| crystal | case | functional | remark | C_Q (e²qQ/h) of ⁷¹Ga [MHz] |
|---|---|---|---|---|
| a-InGaZnO$_4$ at a low density of 5.24 g/cm³ | Ga atom (bonded to 4 O; 3.36 Å from the defect) at interstitial H (charge -1; as H on metal; nearest metals Zn at 1.6 Å, Zn at 1.8 Å, Zn at 3.3 Å, Ga at 3.4 Å and Ga at 3.7 Å) | LAK on r2SCAN geometries | such values missed their lab check; a learned potential made the glass; usually not the lowest form at this charge | 9.0 |
| amorphous oxide with a metal composition of In:Ga:Zn = 1:1:2 | Ga atom (bonded to 5 O at 1.93 to 1.99 Å), defect-free, quenched sample 6 | HSE06 on r2SCAN geometries | such values missed their lab check; a learned potential made the glass | 11.6 |